Calculated properties

HSE06-D3(BJ)//r2SCAN+rVV10 with a CCSD(T) cluster correction predicts that the etch step (*O)3Si(NH2) + HCl(g) → (*O)2SiCl(NH2) + *OH (HCl breaking the Si-O back bond) on α-cristobalite SiO2(101) with 4.9 × 10¹⁴ NH2 cm⁻² (1.63 nm² slab model) (remark: not checked against measurements; the surface is metastable, as it has a lower form) has an E(product) − E(separated reactants) of 0.88 eV.